Computed values

When AgO4PSr (Cmcm, No. 63) is calculated with r2SCAN+D4, the hole effective mass (harmonic mean over directions) is 1.497 m_e and the highest Γ-point phonon frequency of the simulation cell is 1065 cm⁻¹. When Cd3HgS2Se2 (R3m, No. 160) (under biaxial strain of +3% in the (10-10) plane) is calculated with Stillinger-Weber (force field), the lowest zone-center optical phonon frequency (negative if imaginary) is 45.16 cm⁻¹. We ran PET-OMAD-S (machine-learned potential) on Cu4KS3 (P4/mmm, No. 123) (remark: without LO-TO splitting) and found that its highest-frequency Γ mode without LO–TO splitting is 288 cm⁻¹. We ran r2SCAN+D3(BJ) on S8SnTi2Zr (P2/m, No. 10) (under biaxial strain of -0.75% in the (001) plane) and found that its unit cell dimension a is 6.100 Å, its b-axis length is 3.519 Å, its c-axis lattice parameter is 11.67 Å, its crystallographic density Dx is 3.725 g cm⁻³, its ⟨dNN⟩ is 2.484 Å and its smallest first-neighbour distance of zirconium is 2.529 Å. We ran HSE03 on FeNb3Rh2 (P4/mmm, No. 123) (remark: doubtful; without LO-TO splitting) and found that its highest-frequency Γ mode without LO–TO splitting is 275 cm⁻¹. We ran vdW-DF-cx on Mo5Nb3 (P4/mmm, No. 123) and found that its N(E) within ~0.2 eV of EF is 0.495 states/eV per atom. We ran CAM-B3LYP on Ga4P2AsSb (P3m1) and found that its computed min. direct gap is 2.738 eV. When Ga4SSeTe2 (R3m, No. 160) is calculated with HISS, the computed min. direct gap is 1.705 eV.